TaCo2Pd (P4/mmm) by DFT (r2SCAN) → reflectance (450 nm) 66 %, reflectance (550 nm) 65 %, reflectance (633 nm) 65 %, reflectance (650 nm) 65 %
trigonal PtNaCsH₆ (P312) by DFT (r2SCAN) → r2SCAN gap without the coupling 4.46 eV
orthorhombic CsPH₂ (Imm2) by r²SCAN+rVV10 → hole mass (along b) 0.42 m_e, hole mass (along a) 1.2 m_e, hole mass (along c) 2.7 m_e
Cu2Ti3Sb(PO4)6 (R3) by r²SCAN+U shifted to the HSE06 gap → refractive index at long wavelengths 2.00, electronic permittivity 3.98, refractive index at 589 nm 2.06, birefringence at long wavelengths 0.297, birefringence at 589 nm 0.564, onset of direct absorption at 1 per μm 1.34 eV
Pt3Au (R-3m) by DFT (r2SCAN) → mean Bader charge (Pt) -0.01 e, mean Bader charge (Au) 0.04 e
triclinic Ag₂CePbBr₈ (P1̄) by r²SCAN+rVV10 → mean Bader charge (Ag) 0.51 e, mean Bader charge (Pb) 1.21 e, mean Bader charge (Ce) 2.03 e, mean Bader charge (Br) -0.53 e
orthorhombic AlCr₃B₄ (Pmmm) by DFT (r2SCAN) → resistivity times mean free path along worst axis 545 ×10⁻¹⁶ Ω m²
CrTiTe4 (P2/m) by hybrid DFT (HSE06) → calculated band gap 0.00 eV